Simulation summary

compound & case & theory & remark & tilt of the tails from the surface normal [degrees] \\
\hline
bare GaN(10-10) & ordered monolayer of the phosphonic acid C6H6F9O3P (R-PO(OH)2 → RPO3H* + H*, R = 1H,1H,2H,2H-perfluorohexyl, H* on a surface anion), 2.03 molecules per nm², 1 per cell & rev-vdW-DF2 & this kind of calculation missed its lab check; such tilts were far too large; protons moved, so the layer isn't quite the equation's product & 71 \\
hydroxylated monoclinic HfO2(-111), with 2.3 terminal OH and 2.3 bridging OH per nm² & ordered monolayer of the silanetriol C4H12O3Si (O-H* + R-Si(OH)3 → O-Si(OH)2R* + H2O, R = butyl), 2.29 molecules per nm², 1 per cell & rev-vdW-DF2 & this kind of calculation missed its lab check; such tilts were far too large; the silanes aren't cross-linked; protons moved, so the layer isn't quite the equation's product; includes a rearrangement of the surface & 72 \\
clean rutile TiO$_{2}$ (110) surface & ordered monolayer of the thiol C12H10S (R-SH → RS* + H*, R = biphenyl-4-yl, H* on a surface anion), 1-molecule cell, 2.61 molecules/nm² & rev-vdW-DF2 & this kind of calculation missed its lab check; sensitive to the slab's thickness; such tilts were far too large & 54 \\
Pt(111) (clean surface) & ordered monolayer of the carboxylic acid C12H25NO2 (R-COOH → RCOO* + ½ H2, R = 11-aminoundecyl), 1-molecule cell, 5 molecules/nm² & rev-vdW-DF2 & this kind of calculation missed its lab check; such tilts were far too large & 32 \\
Al(111) (clean surface) & ordered monolayer of the thiol C12H26S (R-SH → RS* + ½ H2, R = dodecyl), 1-molecule cell, 3.63 molecules/nm² & rev-vdW-DF2 & this kind of calculation missed its lab check; such tilts were far too large & 49 \\
uncoated wurtzite-phase ZnO (10-10) & ordered monolayer of the amine C12H27N (R-NH2 → RNH2*, R = dodecyl), 1-molecule cell, 2.98 molecules/nm² & rev-vdW-DF2 & this kind of calculation missed its lab check; such tilts were far too large & 59 \\
Ge(111), with one H on each top Ge atom & ordered monolayer of the alkyne C12H5F17 (Ge-H* + R-C≡CH → Ge-CH=CHR*, R = 1H,1H,2H,2H-perfluorodecyl), 2.41 molecules per nm², 1 per cell & rev-vdW-DF2 & this kind of calculation missed its lab check; such tilts were far too large & 54 \\
Co(0001) (clean surface) & ordered monolayer of the alkyne C12H5F17 (R-C≡CH → RCC* + ½ H2, R = 1H,1H,2H,2H-perfluorodecyl), 1-molecule cell, 3.17 molecules/nm² & rev-vdW-DF2 & this kind of calculation missed its lab check; such tilts were far too large & 44 \\